Simulation summary

* Ag2SnSeS2 in Cmc2_1: r2SCAN+rVV10 magnetization M 0.00 μ_B/atom
* Sc3SnB in Pm-3m: r2SCAN magnetization M 0.00 μ_B/atom
* YFe2Ge2 in I4/mmm: r2SCAN magnetization M 1.06 μ_B/atom
* AgCdInSe3 in Cm: r2SCAN+rVV10 magnetization M 0.00 μ_B/atom
* FeRh4Al5 in P4/mmm: r2SCAN (remark: the magnetic order is undecided) magnetization M 0.00 μ_B/atom
* alpha-tin monoxide in P4/nmm: r2SCAN+rVV10 magnetization M 0.00 μ_B/atom
* tau-manganese aluminum in P4/mmm: r2SCAN magnetization M 0.00 μ_B/atom
* FeGa6Si2 in P-62m: r2SCAN magnetization M 0.00 μ_B/atom
* SrHg5 in P6/mmm: r2SCAN magnetization M 0.00 μ_B/atom
* Sc2Se2S in Fddd: r2SCAN magnetization M 0.00 μ_B/atom
* Fe2Co5Si in P4/mmm: r2SCAN magnetization M 1.80 μ_B/atom
* beta-tin tetraborate: r2SCAN magnetization M 0.00 μ_B/atom
* Y12Co5Bi in Immm: r2SCAN (remark: the magnetic order is undecided) magnetization M 0.00 μ_B/atom
* CuNi9O10 in P-1: r2SCAN+U (remark: the magnetic order is undecided) magnetization M 0.05 μ_B/atom
* La4Ni3Ge in Pmm2: r2SCAN magnetization M 0.00 μ_B/atom
* Tl2MoF5 in C2/c: r2SCAN+U magnetization M 0.00 μ_B/atom